DFT results

[CCSD(T)//PBE0-D3(BJ)] gas-phase reaction SiH3(vinyl) → SiH3 + vinyl (remark: not checked against measurements): bond dissociation enthalpy at 298 K = 398.5 kJ/mol
[r2SCAN+rVV10//rev-vdW-DF2] bond scission of adsorbed CHC(C)O that gives CC(C)O* and H* on ruthenium (10-15) (remark: not checked against measurements): reaction energy (each species adsorbed separately) = -0.03 eV
[HISS] beta-Si3N4 (P63/m), Cd on Si's site, net spin 1 μB at charge -1 and 0 μB at charge -2 (remark: such values missed their lab check): relaxation energy (charge -1, from the geometry of charge -2) = 0.89 eV, Huang Rhys factor (charge -1, from the geometry of charge -2) = 15, effective phonon energy (charge -1, along the -1/-2 configuration coordinate) = 52 meV, relaxation energy (charge -2, from the geometry of charge -1) = 0.99 eV, Huang Rhys factor (charge -2, from the geometry of charge -1) = 15, effective phonon energy (charge -2, along the -1/-2 configuration coordinate) = 60 meV
[B2GP-PLYP-D3(BJ)//ωB97X-D3(BJ)] unimolecular gas-phase decomposition of RhCl(OH) to RhCl + OH (remark: not checked against measurements): bond dissociation energy at 0 K = 2.94 eV
[DFT-r2SCAN] O diffusion in bulk fcc Rh (remark: this method missed its lab check): activation energy including any defect formation = 1.53 eV
[PBE0-D3(BJ)//ωB97X-D3(BJ)] gas-phase dissociative ionization e⁻ + GaHEt2 → GaHEt⁺ + C2H5 + 2 e⁻ (remark: not checked against measurements): thermochemical threshold energy at 0 K = 9.19 eV
[scalar-relativistic PBE0] pair of neutral Sc and Rh atoms in vacuum, lowest-energy state found, with respect to the isolated atoms (remark: not checked against measurements): interaction energy (0.6 Å apart) = 928.2 eV, interaction energy (0.7 Å apart) = 528.6 eV, interaction energy (0.8 Å apart) = 299.5 eV, interaction energy (0.9 Å apart) = 173.9 eV, interaction energy (1 Å apart) = 102.9 eV, interaction energy (1.1 Å apart) = 60.81 eV
[r2SCAN+rVV10] (2,4-dimethylpentadienyl)(ethylcyclopentadienyl)ruthenium adsorbed on α-cristobalite SiO2(101) with 2.4 OSiMe3 and 2.4 OH per nm², adsorbed without dissociation, 0.61/nm² (remark: not checked against measurements; distant slab atoms move, so it may depend on the cell's size; one of several forms of this termination): adsorption energy (negative if bound) = -0.59 eV